First-principles data

* one V atom on free-standing monolayer 1H-WSe2 with O in place of one Se of the upper face, where it lands from above: r²SCAN+rVV10 Bader charge of V 0.79 e, Hirshfeld moment of V 3.58 μB, net spin moment 5 μB, shortest V-O distance 2.00 Å, shortest V-Se distance 2.62 Å, shortest V-W distance 2.92 Å
* substitutional vanadium on an tantalum site in a-Cu50Ta50, averaged over the different sites: r²SCAN (remark: a learned potential made the glass) Bader charge of V 0.64 e, Bader volume of V 12.1 Å³, magnetic moment of V 0.7 μB, distance from V to its nearest atom 2.46 Å
* ScAl (Pm-3m), V migration by the vacancy mechanism, on Al's site, paired with a vacancy of Al: r²SCAN Bader charge of V (at the transition state) -0.65 e, magnetic moment of V (at the transition state) 2.48 μB, relaxation volume (at the transition state) 9.7 Å³, shortest V-Sc distance (at the transition state) 2.89 Å, shortest V-Al distance (at the transition state) 3.10 Å
* trimolybdenum silicide (Mo3Si) (Pm-3n, #223), interstitial vanadium diffusion: r²SCAN Bader charge of V (at the transition state) 0.41 e, magnetic moment of V (at the transition state) 0 μB, relaxation volume (at the transition state) 20.7 Å³, shortest V-Mo distance (at the transition state) 1.99 Å, shortest V-Si distance (at the transition state) 2.28 Å
* molybdenum monophosphide (MoP) (P-6m2, #187), interstitial vanadium diffusion: r²SCAN Bader charge of V (in the lowest state) 0.78 e, magnetic moment of V (in the lowest state) 0 μB, relaxation volume (in the lowest state) 18.0 Å³, shortest V-P distance (in the lowest state) 2.18 Å, shortest V-Mo distance (in the lowest state) 2.34 Å